tetragonal W2Mo2Ge3Si5 (space group P4mm) by SevenNet-l3i5 (machine-learned potential) → elastic stiffness constant C44 105.8 GPa, ν (Hill average) 0.313, vL (polycrystal) 6.229 km s⁻¹, polycrystalline transverse sound velocity 3.252 km s⁻¹, elastic Debye temperature θD 446.2 K
rhombohedral Hg7S2Se3Te2 (space group R3m) by PET-OMAD-S (machine-learned potential) → elastic stiffness constant C44 11.06 GPa, ν (Hill average) 0.380, vL (polycrystal) 2.847 km s⁻¹, polycrystalline transverse sound velocity 1.251 km s⁻¹, elastic Debye temperature θD 136.3 K
tetragonal Li2CdI4 (space group I-42m) by PET-OMat-S (machine-learned potential) → elastic stiffness constant C44 6.86 GPa, ν (Hill average) 0.274, vL (polycrystal) 1.918 km s⁻¹, polycrystalline transverse sound velocity 1.069 km s⁻¹, elastic Debye temperature θD 104.5 K
TaRhCo4 (space group F-43m) by DFT (PBEsol) → elastic stiffness constant C44 103.8 GPa, maximum local spin moment 1.352 μB, ν (Hill average) 0.319, vL (polycrystal) 5.634 km s⁻¹, polycrystalline transverse sound velocity 2.903 km s⁻¹, elastic Debye temperature θD 423.8 K
tetragonal Ba4Mn4Sn3Ge (space group I4mm) by MACE-MPA-0 (machine-learned potential) (remark: not the ground state) → elastic stiffness constant C44 16.18 GPa, ν (Hill average) 0.247, vL (polycrystal) 3.246 km s⁻¹, polycrystalline transverse sound velocity 1.883 km s⁻¹, elastic Debye temperature θD 200.7 K
rhombohedral ordered ScGa0.5Al1.5 (space group R-3m) by PET-MAD-S 1.6 (machine-learned potential) → elastic stiffness constant C44 77.21 GPa, ν (Hill average) 0.202, vL (polycrystal) 7.172 km s⁻¹, polycrystalline transverse sound velocity 4.385 km s⁻¹, elastic Debye temperature θD 555.6 K
tetragonal CeCoIrGe2 (space group I-4m2) by PET-OMat-S (machine-learned potential) → elastic stiffness constant C44 79.08 GPa, ν (Hill average) 0.274, vL (polycrystal) 4.599 km s⁻¹, polycrystalline transverse sound velocity 2.567 km s⁻¹, elastic Debye temperature θD 327.9 K
rhombohedral Be3ZnS3Se (space group R3m) by PET-MAD-S 1.6+D3(BJ) (machine-learned potential) → elastic stiffness constant C44 47.10 GPa, ν (Hill average) 0.247, vL (polycrystal) 6.732 km s⁻¹, polycrystalline transverse sound velocity 3.900 km s⁻¹, elastic Debye temperature θD 510.4 K
tetragonal WMo2Cr (space group P4/mmm) by PET-OMAD-S (machine-learned potential) → elastic stiffness constant C44 77.57 GPa, ν (Hill average) 0.340, vL (polycrystal) 5.664 km s⁻¹, polycrystalline transverse sound velocity 2.788 km s⁻¹, elastic Debye temperature θD 382.5 K
rhombohedral In4NAs2P (space group R3m) by PET-OMAD-S (machine-learned potential) → elastic stiffness constant C44 22.65 GPa, ν (Hill average) 0.323, Vickers hardness HV from an empirical formula 3.990 GPa, vL (polycrystal) 4.234 km s⁻¹, polycrystalline transverse sound velocity 2.167 km s⁻¹, elastic Debye temperature θD 250.1 K
tetragonal CaScP (space group P4/nmm) by PET-MAD-S 1.6 (machine-learned potential) → elastic stiffness constant C44 54.97 GPa, ν (Hill average) 0.215, vL (polycrystal) 6.663 km s⁻¹, polycrystalline transverse sound velocity 4.016 km s⁻¹, elastic Debye temperature θD 473.2 K
rhombohedral Na3TiF7 (space group R3m) by DFT (r2SCAN) → elastic stiffness constant C44 29.53 GPa, largest normal-mode wavenumber at the simulation cell's Brillouin-zone center 558.7 cm⁻¹, ν (Hill average) 0.393, vL (polycrystal) 4.409 km s⁻¹, polycrystalline transverse sound velocity 1.849 km s⁻¹, elastic Debye temperature θD 266.8 K
rhombohedral GaAl4As3N2 (space group R3m) by PET-OMAD-S (machine-learned potential) → elastic stiffness constant C44 37.19 GPa, ν (Hill average) 0.325, Vickers hardness HV from an empirical formula 5.209 GPa, vL (polycrystal) 5.718 km s⁻¹, polycrystalline transverse sound velocity 2.913 km s⁻¹, elastic Debye temperature θD 373.7 K
tetragonal NiPdZn2As2 (space group P-4m2) by PET-OMat-S (machine-learned potential) → elastic stiffness constant C44 30.33 GPa, ν (Hill average) 0.390, vL (polycrystal) 4.280 km s⁻¹, polycrystalline transverse sound velocity 1.821 km s⁻¹, elastic Debye temperature θD 240.1 K
Sc2HfIr2 (space group P-3m1) by PET-MAD-S 1.6 (machine-learned potential) → elastic stiffness constant C44 60.26 GPa, ν (Hill average) 0.340, vL (polycrystal) 4.166 km s⁻¹, polycrystalline transverse sound velocity 2.053 km s⁻¹, elastic Debye temperature θD 253.6 K
tetragonal Ag5Cu (space group P4/mmm) by EAM (force field) → elastic stiffness constant C44 49.89 GPa, ν (Hill average) 0.364, vL (polycrystal) 3.886 km s⁻¹, polycrystalline transverse sound velocity 1.796 km s⁻¹, elastic Debye temperature θD 237.2 K